DFT results

- Mg14CuAl (P-6m2, no. 187), neutral point defect Al(i), 48 atoms/cell: AM05 average DOS within approximately ±0.4 eV of the Fermi level 0.386 states/eV per atom
- TiNb3C2N2 (I4/mmm, no. 139), neutral point defect C(N), 32 atoms/cell: OFR2 average DOS within approximately ±0.4 eV of the Fermi level 0.401 states/eV per atom
- SrHf14Si9 (C2/m, no. 12), middle one of the dopant pairs: HISS average DOS within approximately ±0.4 eV of the Fermi level 0.387 states/eV per atom
- NaTi5Se8 (C2/m, no. 12), neutral point defect V(Se) (site 3 of 4), 28 atoms/cell: GFN1-xTB (tight binding) (remark: doubtful: it relaxed to a cell whose proportions differ from the given one's by over 8%) average DOS within approximately ±0.4 eV of the Fermi level 2.155 states/eV per atom
- MoPt6Pd (P4/mmm, no. 123): HSE03 average DOS within approximately ±0.4 eV of the Fermi level 0.768 states/eV per atom
- Hf2Zr2WC5 (R3m, no. 160), point defect Ti(Hf) (site 2 of 2), with 16.7% titanium: r²SCAN+SOC (remark: doubtful: the cells may differ in a second way, such as a distortion that only some of them made, so their differences needn't come from the stated change) average DOS within approximately ±0.4 eV of the Fermi level 0.195 states/eV per atom
- Ca3Ir2B (C2/c, no. 15), neutral point defect V(Ca) (3-fold site), 24 atoms/cell: HSE06 average DOS within approximately ±0.4 eV of the Fermi level 0.329 states/eV per atom
- Sc5Hf3N8 (R-3m), F substituting for N (next to 2 Hf and 4 Sc), 1 in 16: PBEsol average DOS within approximately ±0.4 eV of the Fermi level 0.239 states/eV per atom
- Y2ScNiCu2Al3 (Amm2, no. 38): r²SCAN+rVV10+SOC average DOS within approximately ±0.4 eV of the Fermi level 0.674 states/eV per atom
- SrMg2Pt (R3m, no. 160), point defect In(Mg) (site 2 of 2), with 12.5% indium: r2SCAN average DOS within approximately ±0.4 eV of the Fermi level 0.509 states/eV per atom
- Fe6GaGe (P-6m2, no. 187), neutral point defect N(i), 24 atoms/cell: PBEsol average DOS within approximately ±0.4 eV of the Fermi level 0.898 states/eV per atom, spin polarisation of the electronic states near the Fermi level -21.87 %, net spin magnetization integrated over the cell 34.07 μ_B, max. atomic spin moment ms 2.192 μ_B
- B11 TiAu, point defect In(Ti), sublattice concentration 1/16: PBEsol average DOS within approximately ±0.4 eV of the Fermi level 0.647 states/eV per atom
- Cu3Au-type PdCu3, point defect Co(Pd), sublattice concentration 1/8: HSE06 average DOS within approximately ±0.4 eV of the Fermi level 0.221 states/eV per atom, spin polarisation of the electronic states near the Fermi level -3.08 %, max. atomic spin moment ms 1.986 μ_B
- Au4In3SnSb4 (Cm, no. 8), point defect Ge(In) (next to 4 Au, 3 Sb and 3 Sn), sublattice concentration 1/9: PBEsol average DOS within approximately ±0.4 eV of the Fermi level 0.367 states/eV per atom
- WGe2 (I4/mmm, no. 139), point defect Hf(W), sublattice concentration 1/9: revTPSS average DOS within approximately ±0.4 eV of the Fermi level 0.289 states/eV per atom
- Ba4As (I4/m, no. 87): PBEsol average DOS within approximately ±0.4 eV of the Fermi level 1.074 states/eV per atom
- Ru2O5 (C2/c, no. 15), point defect N(O) (site 3 of 3), sublattice concentration 1/20: r2SCAN average DOS within approximately ±0.4 eV of the Fermi level 0.589 states/eV per atom
- ScAuCuGa (F-43m, no. 216), point defect Ag(Cu), sublattice concentration 1/8: r2SCAN average DOS within approximately ±0.4 eV of the Fermi level 0.337 states/eV per atom
- Pd4Ga3Sn (R3): SG4 average DOS within approximately ±0.4 eV of the Fermi level 0.216 states/eV per atom
- CaAgCu4 (F-43m): PBEsol average DOS within approximately ±0.4 eV of the Fermi level 0.418 states/eV per atom
- Mn2ZnC (P6_3/mmc, no. 194), point defect N(C), with 12.5% nitrogen: PBEsol average DOS within approximately ±0.4 eV of the Fermi level 0.648 states/eV per atom, spin polarisation of the electronic states near the Fermi level 2.88 %, net spin magnetization integrated over the cell 30.28 μ_B, max. atomic spin moment ms 1.896 μ_B
- Mg2Pd5Au5 (C2/m, no. 12): SCAN+rVV10 average DOS within approximately ±0.4 eV of the Fermi level 0.388 states/eV per atom
- Fe6B2Ge (Immm), Al substituting for B (next to 1 B and 8 Fe), 1 in 8: HSE06 average DOS within approximately ±0.4 eV of the Fermi level 0.289 states/eV per atom, spin polarisation of the electronic states near the Fermi level -31.48 %, net spin magnetization integrated over the cell 66.08 μ_B, max. atomic spin moment ms 3.163 μ_B
- Y3Ni8Ag (R3m, no. 160), point defect Sr(Y) (next to 12 Ni and 4 Y), sublattice concentration 1/9: HSE06 average DOS within approximately ±0.4 eV of the Fermi level 0.511 states/eV per atom